Q: What does r2SCAN's bands fitted to HSE06's (with spin-orbit coupling) give for B$_{10}$Ba$_{2}$Pt (space group Pbam) (temperature: 300, bands: hse06, doping: 20)?
A: The HSE06+SOC band gap of the bands used (negative for band overlap) is 0.18 eV.